Simulation summary

At the r²SCAN+U level, Cu3Ir4O12 (Im-3) shows a density of states at the Fermi level with spin-orbit coupling of 0.46 per eV per atom.
At the r2SCAN meta-GGA level, hexagonal AuV$_{4}$C$_{2}$S (#187) shows a density of states at the Fermi level with spin-orbit coupling of 0.74 per eV per atom.